DFT results

PdAu [I4/mmm, No. 139] / r2SCAN / formation energy per atom: -0.1 eV atom⁻¹
NaHg3 [Pm-3m, No. 221] / PET-MAD-S 1.6 (machine-learned potential) / formation energy per atom: -0.2 eV atom⁻¹
PdAuSn8 [C222, No. 21] / LAK (remark: doubtful: it includes the strain energy of another functional's geometry) / formation energy per atom: 0.1 eV atom⁻¹
In2Ag4Cl5Br [P3m1, No. 156] / PET-OMAD-S (machine-learned potential) / formation energy per atom: -0.5 eV atom⁻¹
LiAg2 [P-3m1, No. 164] / PBEsol / formation energy per atom: -0.1 eV atom⁻¹
FeCoPtRh [Pmmm] / BLYP (remark: doubtful: it includes the strain energy of another functional's geometry) / formation energy per atom: 0.0 eV atom⁻¹
In2GaAlO6 [Cm, No. 8] / r2SCAN / formation energy per atom: -2.1 eV atom⁻¹
MoSSe [P3m1, No. 156] / LDA (remark: doubtful: it includes the strain energy of another functional's geometry) / formation energy per atom: -0.9 eV atom⁻¹
Mg4N [Pm-3m, No. 221] / r2SCAN (remark: doubtful: it includes the strain energy of another functional's geometry) / formation energy per atom: -0.3 eV atom⁻¹
GaB2N2Sb [Cm] / r2SCAN (remark: doubtful: it includes the strain energy of another functional's geometry) / formation energy per atom: -0.2 eV atom⁻¹
LiAgH2 [I41/amd, No. 141] / PET-MAD-S 1.6 (machine-learned potential) (remark: doubtful: it relaxed to a cell whose proportions differ from the given one's by over 8%) / formation energy per atom: -0.1 eV atom⁻¹
Cr2VAs2I2 [C2/m, No. 12] / PBEsol / formation energy per atom: 0.0 eV atom⁻¹